Calculated properties

crystal & symmetry & case & theory & remark & Ga 2p core-electron binding energy shift (ΔCEBE) relative to the pristine lattice [eV] & Ga 2p BE shift due to initial-state effects, relative to the perfect lattice [eV] & screening contribution to the Ga 2p binding-energy shift with respect to the pristine crystal [eV] \\
\hline
InGaZnO4 & P2/m, no. 10 & Hf incorporated on the In sublattice paired with a native O interstitial, Ga and Zn ordered in rows, charge +1, on the In site with 6 O at 2.17 to 2.23 Å and the O site with 1 Ga at 1.94 Å and 3 In at 2.21 to 2.23 Å, atom: Ga with 4 O at 1.84 to 1.87 Å, 5.3 Å from the defect & r2SCAN ΔSCF & such values missed their lab check, which had only other elements & 0.53 & 0.55 & -0.02 \\